crystal; space group; case; method; remark; calculated bandgap [eV]
BaMgO2; P4/mmm; -; LC-ωPBE; -; 6.54
ScSbO4; Cmmm; -; mBJ; -; 3.25
Ca2MgGa3; R-3m; in the unit cell of Ca2MgAl3; HSE06; -; 0.00
PbBrCl; P21/m; -; DD-RSH-CAM; -; 4.64
Fe4Co5; I4/mmm; -; HSE06; doubtful: it relaxed to a cell whose proportions differ from the given one's by over 8%; 0.00
TaRuCoZn; F-43m; -; HISS; doubtful; 0.56
HgMg3S2Te2; P3m1; -; HSEsol; -; 1.28
TiNbMoAl5; P4/mmm; -; HSE06; -; 0.00
CuAlSTe; Cc; biaxially strained by +3% in the (001) plane; GW (G₀W₀@r2SCAN); -; 2.07
PbSn5Se6; C2/m; +3.6% shear strain between [001] and [010]; r2SCAN+rVV10; -; 0.00
Pt2CuAl2; P3m1; -; HSE12s; -; 0.00
BaCaZnTe3; Cmcm; [001]–[100] shear strain: +2.25%; PBEsol; -; 1.15